First-principles data

| Formula | Symmetry | Case | Theory | Remark | Result |
|---|---|---|---|---|---|
| gas-phase dissociative electron attachment e⁻ + VCpF → VF⁻ + Cp | - | - | r²SCAN-D4//ωB97X-D3(BJ) | not checked against measurements | reaction threshold energy from thermochemistry at 0 K 3.80 eV |
| W at the coincidence interface of Cu(111) with C-terminated 3C-SiC(-1-1-1) | - | substituting for Cu 0.6 Å from the interface plane, one solute atom per 0.72 nm², matched at 13:9 surface cells, rotated by 13.9°, SiC strained by -1.4% and -1.4% | r2SCAN | not checked against measurements; an idealized interface, with no sites tried inside the SiC | segregation energy from substitutional solution in bulk copper (negative when the solute is bound) -0.52 eV |
| monoclinic hafnia | #14 | S–Ba complex (S_O–Ba_Hf), charge +1, spin 1/2, on the O site with 3 Hf at a mean 2.08 Å, about C1 symmetry, nucleus: O with 4 Hf at 2.12 to 2.29 Å and 1 O at 2.44 Å, 2.78 Å from the atom with the most spin | HSE06 | this charge is never the stable one | principal component of A(¹⁷O) with the smallest absolute value -1.77 MHz; intermediate-magnitude principal value of the ¹⁷O hyperfine tensor -1.90 MHz; ¹⁷O HFC principal value Aii (greatest in magnitude) -8.39 MHz; A_iso^core(¹⁷O) 1.53 MHz |
| β-gallium(III) oxide | - | Os-for-Ga substitution, charge +1, spin 1, on the Ga site with 6 O at a mean 2.00 Å, about Cs symmetry, nucleus: O with 2 Ga at 1.86 to 1.97 Å and 1 Os at 1.99 Å, 1.99 Å from the atom with the most spin, mean of 2 alike | r²SCAN on HSE06 geometries | - | ¹⁷O nuclear quadrupole coupling e²Qq/h 4.63 MHz; spin-up minus spin-down electron count in the atom's Voronoi cell 0.088 electrons |
| H3O⁺-assisted cleavage of the Al–O bond by HF in water for the Al(OH)F(H2O)-OAl(OH)2(H2O) cluster model of Al2O3 | - | 3 further explicit waters, etchant at 1 mol/L, its parts already together, a path on which the metal first binds the new group | ωB97M-V/C-PCM//B3LYP-D4 | this method missed its lab check; the change with temperature is unreliable; the metal has fewer neighbors than in many solids, so may react far more easily than its film; the metal may hold too few waters; ωB97M-V's barriers on metals are below measured ones; forms with a further bridge, which can be much lower, were left out | log10 of the Eyring rate constant per bond (s⁻¹) at 80 °C and 1 M preassociated etchant 7.3 |
| 4H-SiC(0001), with one H on each top Si atom | - | band of the antisymmetric C-H stretch of CH3 bonded to N (the highest in wavenumber of 3 such; 3 modes per cell) at the reacting site after the step Si-H* + Hf(NMe2)4 → Si-Hf(NMe2)3* + HNMe2, 1.0 nm² cell | r²SCAN+rVV10 | the product may have lower forms | mean length of the bonds involved in the stretch 1.091 Å; longitudinal interatomic force constant (Cartesian IFC) of the bond 30.1 eV/Å² |
| NiSi | Pnma | free-standing 3 nm thick (010) film, 18 atomic layers, with 3.5 H atoms/nm² adsorbed in an ordered layer on the top face, 300 K, current along [100], by projection on atomic spheres | r2SCAN | - | percentage of ballistic conductance due to states more than 75% localized within 5 Å of the surface 0.0 % |
| adsorbed Cu monomer on I-modified Pt(111) (¼ ML I) | - | - | PBEsol | the same calculation in r2SCAN+rVV10 missed its lab check on metal adatoms; the added element's arrangement is assumed | E_ads (vs. isolated atom, negative = bound) -3.873 eV |